Simulation summary

We ran r2SCAN ΔSCF on r2SCAN+rVV10 geometries on a surface Zr atom (bonded to 6 O, and to N of the adsorbate; 1.3 Å below the adsorbate-free surface's top heavy atom) beside intact adsorbed SiH(NMe2)3 on hydroxylated monoclinic ZrO<sub>2</sub> (-111) facet with 4.5 μ-OH groups per nm² (adsorbed at a surface density of 0.75 × 10¹⁴ per cm²) (remark: its lab check passed, but had no case like this; its calibration, in a metal, may not carry over; a bond of the surface opens; less sure for a transition metal in a compound) and found that its core-level Zr 3d5/2 binding energy (from the vacuum level of the adsorbate-free surface, calibrated to one measured line) is 186.30 eV.
When a Zr atom (in C6H18N3Zr; bonded to 3 N, and to 2 O of the surface) of the adsorbed product of the step O-H* + Zr(NMe2)4 → O-Zr(NMe2)3* + HNMe2 on hydroxylated wurtzite ZnO(10-10) with 3.0 on-top OH, 3.0 μ-OH and 3.0 H<sub>2</sub>O per square nanometre (adsorbed at a surface density of 0.75 × 10¹⁴ per cm²) is calculated with PBEsol ΔSCF on r2SCAN+rVV10 geometries (remark: its lab check passed, but had no case like this; its calibration, in a metal, may not carry over; the product may have lower forms; less sure for a transition metal in a compound), the core-level Zr 3d5/2 binding energy (from the vacuum level of the adsorbate-free surface, calibrated to one measured line) is 184.71 eV.
We ran HSE06 ΔSCF on r2SCAN+rVV10 geometries on a Zr atom (in C9H17N2Zr; bonded to 2 N and 5 C, and to Si of the surface) of the adsorbed product of the step Si-H* + ZrCp(NMe2)3 → Si-Zr(C5H5)(NMe2)2* + HNMe2 on Si<sub>0.5</sub>Ge<sub>0.5</sub>(100)-(2×1):H with one H per dimer atom (adsorbed at a surface density of 0.82 × 10¹⁴ per cm²) (remark: its lab check passed, but had no case like this; one random arrangement of the alloy; its calibration, in a metal, may not carry over; the product may have lower forms; less sure for a transition metal in a compound) and found that its core-level Zr 3d5/2 binding energy (from the vacuum level of the adsorbate-free surface, calibrated to one measured line) is 185.04 eV.
When a Zr atom (in C7H11NZr; bonded to N and 5 C, and to 4 O of the surface) of the adsorbed product of the step O-H* + O-Zr(C5H5)(NMe2)2* → (O)2Zr(C5H5)(NMe2)* + HNMe2 (earlier: ZrCp(NMe2)3 binds at O-H and loses NMe2 as HNMe2) on hydroxylated m-HfO<sub>2</sub>(-111) slab with 2.3 singly coordinated and 2.3 bridge-bonded OH groups per nm² of surface (adsorbed at a surface density of 0.76 × 10¹⁴ per cm²) is calculated with r2SCAN ΔSCF on r2SCAN+rVV10 geometries (remark: its lab check passed, but had no case like this; its calibration, in a metal, may not carry over; the product may have lower forms; less sure for a transition metal in a compound), the core-level Zr 3d5/2 binding energy (from the vacuum level of the adsorbate-free surface, calibrated to one measured line) is 185.94 eV.
We ran r2SCAN ΔSCF on r2SCAN+rVV10 geometries on a Zr atom (in C6H18N3Zr; bonded to 3 N, and to F of the surface) of reacted Zr(NMe2)4 (split into C6H18FN3Zr (with F from the slab, with no bond to the surface) and C2H6N (on Si)) on (0001) face of beta-Si<sub>3</sub>N<sub>4</sub> with surface densities of 6.0 nm⁻² F and 6.0 nm⁻² NH (adsorbed at a surface density of 0.67 × 10¹⁴ per cm²) (remark: its lab check passed, but had no case like this; its calibration, in a metal, may not carry over; other products may be lower; less sure for a transition metal in a compound) and found that its core-level Zr 3d5/2 binding energy (from the vacuum level of the adsorbate-free surface, calibrated to one measured line) is 186.03 eV.
We ran HSE06 ΔSCF on r2SCAN+rVV10 geometries on a Zr atom (in C6H18N3Zr; bonded to 3 N, and to O and Cl of the surface) of the adsorbed product of the step O-H* + Zr(NMe2)4 → O-Zr(NMe2)3* + HNMe2 on α-Al<sub>2</sub>O<sub>3</sub>(0001) chlorinated to 5.1 terminal Cl and 5.1 bridging OH per nm² (adsorbed at a surface density of 0.73 × 10¹⁴ per cm²) (remark: its lab check passed, but had no case like this; its calibration, in a metal, may not carry over; the product may have lower forms; less sure for a transition metal in a compound) and found that its core-level Zr 3d5/2 binding energy (from the vacuum level of the adsorbate-free surface, calibrated to one measured line) is 188.58 eV.
We ran HSE06 ΔSCF on r2SCAN+rVV10 geometries on a Zr atom (in C9H17N2Zr; bonded to 2 N and 5 C, and to 2 N of the surface) of the adsorbed product of the step N-H* + ZrCp(NMe2)3 → N-Zr(C5H5)(NMe2)2* + HNMe2 on AlN(10-10), with one NH2 on each top Al and one H on each top N (coverage 1.08 per nm²) (remark: its lab check passed, but had no case like this; its calibration, in a metal, may not carry over; the product may have lower forms; less sure for a transition metal in a compound) and found that its core-level Zr 3d5/2 binding energy (from the vacuum level of the adsorbate-free surface, calibrated to one measured line) is 184.32 eV.